Calculated properties

| Crystal | Space group | Method | n(0) | ε∞ | Refractive index n (λ = 589 nm) | Birefringence in the long-wavelength limit | Δn at 589 nm | Direct optical absorption onset E_onset at 1 μm⁻¹ [eV] |
|---|---|---|---|---|---|---|---|---|
| thallium manganese bromide Tl2Mn2Br7 | No. 2 | r2SCAN+U+rVV10 shifted to the HSE06 gap | 2.54 | 6.47 | 2.36 | 0.547 | 1.123 | 0.86 |